Computed values

α-cristobalite SiO2(101) with 4.9 × 10¹⁴ NH2 cm⁻², etch step (*O)3Si(OH) + H2O(g) + H2O(g) → (*O)2Si(OH)2 + *OH + H2O(g) (H2O breaking the Si-O back bond, with a second H2O as the proton's relay), simulation box with 1.63 nm² in-plane area
functional: transition-state theory on HSE06-D3(BJ)//r2SCAN+rVV10 with a ωB97M-V cluster correction
remark: r2SCAN+rVV10 missed its lab check on barriers; a lower path may exist; the surface is metastable, as it has a lower form
log10 k (k in s⁻¹, reaction from the adsorbed state, 25 °C): -17.7
log10 k (k in s⁻¹, reaction from the adsorbed state, 250 °C): -5.2
log10 k (k in s⁻¹, reaction from the adsorbed state, 600 °C): 1.4